First-principles data

crystal & symmetry & method & alloy formation enthalpy from the Cc parent compounds Hg$_3$SSe$_2$ and Hg$_3$STe$_2$ [meV per atom] \\
\hline
Hg3STeSe & Cc & r2SCAN+D3(BJ)-ATM & 2.601 \\